First-principles data

1. chalcopyrite CuAlS2 (space group I-42d): r2SCAN (remark: signs depend on the cell's orientation) lattice-mediated part of the Pockels coefficient r41 -0.71 pm/V, lattice-mediated part of the Pockels coefficient r63 -0.61 pm/V